Calculated properties

crystal, case, theory, density of states N(E) averaged over approximately E_F ± 0.4 eV [states/eV per atom], spin polarization ratio near the Fermi energy [%], total spin magnetic moment of the cell [μ_B], largest atomic spin magnetic moment [μ_B]
L21 MnCo2Si, "In substitutional on Co (In_{Co}), 6.25% In substitution", TASK, 0.290, 27.96, 43.84, 3.521